When the band of the Si-H stretch of SiH bonded to three Si (one mode per cell) at the reacting site after the step SiHCl3(g) → SiCl3* + H* (at the two atoms of one dimer (bare Si and bare Si)) on clean Si(001)-2×1 (2.4 nm² cell) is calculated with GGA-PBEsol (remark: the product may have lower forms), the d_avg of the bonds involved in the stretching mode is 1.507 Å.

We ran GGA-PBEsol on the band of the symmetric N-C stretch of CH3 bonded to N (mixed with the rock of CH3 bonded to N; one mode per cell) at the reacting site after the step O-H* + SiMe2(NMe2)2 → O-SiMe2(NMe2)* + HNMe2 on α-cristobalite SiO2(101) with 4.9 single silanols per nm² (1.6 nm² cell) (remark: the product may have lower forms) and found that its d_avg of the bonds involved in the stretching mode is 1.468 Å.